With hybrid DFT (HSE06), we obtain for a germanium dangling bond with two Si back-bonds and one Ge back-bond near the SiO2/Si0.75Ge0.25(001) interface, Si0.75Ge0.25 relaxed (1.4 Å into the Si0.75Ge0.25 from interface 1, total charge +1, reaction: Ge-H + H in a bond of the channel → bare Ge + H2) (remark: one path at one site in one model; this method missed its lab check) a transition state (TS) energy with the zero set at the non-interacting neutral dangling bond, gas-phase H2 and Si0.75Ge0.25 valence-band-edge hole of 0.88 eV and a final-state energy minus the summed energies of the lone neutral dangling bond, gas-phase H2 and a hole at the Si0.75Ge0.25 valence band edge of 0.07 eV.